[rev-vdW-DF2] Rh(C2H4)2(acac) adsorbed on Rh(111) precovered with 15.9 Zn per nm², 1.57 nm² cell, acac: acetylacetonate: net Bader charge on the adsorbate = -0.08 e, work function change on adsorption = -0.44 eV, highest harmonic wavenumber of the adsorbate = 3110 cm-1
[rev-vdW-DF2] HCO adsorbed on C₆H₆-precovered Mo(321) with 1.2 C₆H₆ per nm², simulation cell of 1.67 nm² in the surface plane: net Bader charge on the adsorbate = -1.20 e, work function change on adsorption = 0.03 eV, highest harmonic wavenumber of the adsorbate = 2919 cm-1